* AlInPSb (Pmm2), using the GaAlPSb cell parameters: DFT (PBE) minimum optical phonon frequency ω_min at the Γ point (imaginary modes negative) 44.26 1/cm
* IrPd3Si4 (P4mm): SevenNet-l3i5 (machine-learned potential) C11 172.3 GPa, C12 195.1 GPa, C13 162.1 GPa, C33 249.9 GPa, C44 47.21 GPa
* Cr2Ta (Fd-3m): DFT (PBE) unit-cell edge length a 6.940 Å, ρ_calc 11.32 g/cm³, average nearest-neighbor distance ⟨d_NN⟩ 2.595 Å; vs experiment: a = 6.961 Å (MgCu2 type (C15), low-temperature form, X-ray diffraction); Cr2Ta (phase not stated): density = 11.23 g/cm³ (X-ray density)
* VO2 (Pnma): PBE+D2 (remark: doubtful: it includes the strain energy of another functional's geometry) formation enthalpy -2.36 eV atom⁻¹; vs experiment: VO2 (P21/c): formation enthalpy = -172 kcal/mol (298 K)
* Fe (Im-3m), b.c.c. input cell: DFT-LDA unit-cell edge length a 2.750 Å, ρ_calc 8.922 g/cm³, average nearest-neighbor distance ⟨d_NN⟩ 2.381 Å, shortest Fe nearest-neighbor distance 2.381 Å; vs experiment: a = 2.87 Å (α), density = 7.9 g/cm³ (α bcc)
* AlYO3 (P3m1): PBE+D3(BJ) Θ_D (elastic) 432.8 K
* HgZnS2 (P3m1), using the CdHgS2 cell parameters: PET-OMat-S (machine-learned potential) Hill-averaged shear modulus G_H 19.50 GPa, VRH Young's modulus 48.32 GPa, C11 53.16 GPa, C12 19.78 GPa, C13 14.60 GPa, C33 74.96 GPa
* V4ZrC3 (P63/mmc), at a pressure of 5 GPa: DFT-LDA density of states within about 0.4 eV of the Fermi energy 0.658 states/eV per atom
* CdTeMoO6, two-dimensional structure: DFT (PBEsol) m_e* 1.04 mₑ
* WMoSTe3 (P3m1), +3.6% shear strain between [11-20] and [0001]: rVV10 average nearest-neighbor distance ⟨d_NN⟩ 2.661 Å, minimum distance from Te to its nearest neighbors 2.740 Å, longest Te–X distance (X = first-shell neighbor) 2.770 Å
* V2Ti3Si3 (P63/mcm): DFT (PBE) magnetization M 0.00 μB per atom
* Si4Ge3C (P-43m), +2% [111] uniaxial strain: DFT (PBE) unit-cell edge length a 5.309 Å, ρ_calc 3.800 g/cm³, average nearest-neighbor distance ⟨d_NN⟩ 2.170 Å, minimum distance from Si to its nearest neighbors 2.034 Å, longest Si–X distance (X = first-shell neighbor) 2.062 Å, strain averaged over the two transverse directions -0.315 %
* MgRh (Pm-3m), using the RhAl cell parameters: RPBE density of states within about 0.2 eV of the Fermi energy 0.526 states/eV per atom, mean Fermi velocity ⟨v_F⟩ 6.795 10⁵ m/s
* GeSiN2O (P21): HSE06@PBE calculated minimum vertical band gap 5.416 eV
* MoWO4 (P-421m): DFT (PBEsol) formation enthalpy -2.01 eV atom⁻¹
* PbSnSSe, two-dimensional structure, under an in-plane biaxial strain of +1.5%: HSE06@PBE calculated bandgap energy 1.22 eV